Calculated properties

Crystal, Space group, Case, Functional, Result
TaMo2, P4/mmm, -, HSEsol, electronic DOS in a window of about ±0.4 eV centered on the Fermi energy 0.424 states/eV per atom
Ti2CF2, -, "neutral Ti-site vacancy in a sheet, 45-atom cell", PBEsol, electronic DOS in a window of about ±0.4 eV centered on the Fermi energy 0.308 states/eV per atom
AuAg2Sn, I-4m2, "In incorporated on the Ag sublattice (site 1 of 2), 1 in 16", PBEsol, electronic DOS in a window of about ±0.4 eV centered on the Fermi energy 0.348 states/eV per atom
Mo5CuAl2, P-4m2, "neutral Cu-on-Al antisite defect, 32-atom cell", HSEsol, electronic DOS in a window of about ±0.4 eV centered on the Fermi energy 0.432 states/eV per atom
Fe5Pd, P2/m, -, HSE06, electronic DOS in a window of about ±0.4 eV centered on the Fermi energy 0.449 states/eV per atom; spin polarisation in the vicinity of the Fermi level -43.98 %; largest local spin magnetic moment μ_spin 3.314 Bohr magnetons
TaMoN, P4/nmm, "Sb incorporated on the Mo sublattice, 12.5% Sb", r2SCAN, electronic DOS in a window of about ±0.4 eV centered on the Fermi energy 0.265 states/eV per atom
Mg2RuGa3, R-3m, "neutral Ga-on-Ru antisite defect, 24-atom cell", PBEsol, electronic DOS in a window of about ±0.4 eV centered on the Fermi energy 0.345 states/eV per atom
Hf4AgPd3Cu4, I4mm, -, r2SCAN, electronic DOS in a window of about ±0.4 eV centered on the Fermi energy 0.382 states/eV per atom; shear modulus (VRH average) 56.20 GPa; Young's modulus (Voigt–Reuss–Hill average) 150.7 GPa; highest Gamma-point phonon wavenumber of the calculated cell 185.2 cm-1; ΔE_mix vs. P4/mmm HfPdCu and P4/mmm HfAgCu -16.55 meV/atom; VRH Poisson's ratio 0.341